{"formula": "lanthanum yttrium arsenide (LaY3As4)", "sg": "Cmmm, No. 65", "xc": "PBEsol", "formation energy [eV per atom]": -1.6}
{"formula": "niobium antimonide (Nb3Sb2)", "sg": "R-3m, No. 166", "case": "under 4 GPa", "xc": "PBEsol", "volume [Å3/atom]": 20}
{"formula": "SeO2", "sg": "Aea2, No. 41", "xc": "HSE06+D3(BJ)", "computed direct band gap [eV]": 3.397}
{"formula": "Nb-Co-Ni compound NbCo6Ni5", "sg": "Cmmm, No. 65", "xc": "HISS", "remark": "doubtful: the cell isn't fully relaxed", "net magnetic moment μ [Bohr magnetons per atom]": 1.3}
{"formula": "Ir-Zn-Al compound Ir2ZnAl", "sg": "P42/mmc, No. 131", "xc": "r²SCAN", "remark": "doubtful", "density of electronic states g(E) within roughly 0.4 eV on either side of the Fermi level [states/eV per atom]": 0.246}
{"formula": "Z-phase NbCrN", "case": "ε_biax = +1.6% in the (100) plane", "xc": "HSE06", "computed bandgap energy [eV]": 0.0}
{"formula": "Ti4Si2CN", "sg": "P-3m1, No. 164", "xc": "MACE-MPA-0 (machine-learned potential)", "formation energy [eV per atom]": -1.0}
{"formula": "Mn-Ir-Co-Al compound MnIrCoAl", "sg": "P4/nmm, No. 129", "xc": "r²SCAN", "formation energy [eV per atom]": -0.6}